DFT results

When a Cd-on-Ti substitution in TiC in #225 (element-rich limits at μ<sub>i</sub> = μ<sub>i</sub>(pure element) or where a vacancy formation energy reaches zero, other compounds neglected) is calculated with RPBE on r2SCAN geometries (remark: not checked against measurements), the solution energy of Cd under Ti-rich conditions, relative to bulk Cd is 6.43 eV and the solution energy of Cd under C-rich conditions, relative to bulk Cd is 5.93 eV.
When Y on V's site in VN in P-6m2 (rich limits set by the pure elements or spontaneous vacancies, ignoring other compounds) is calculated with RPBE on r2SCAN geometries (remark: not checked against measurements; a structure wasn't relaxed in its final electronic state), the solution energy of Y under V-rich conditions, relative to bulk Y is 3.52 eV and the solution energy of Y under N-rich conditions, relative to bulk Y is 1.58 eV.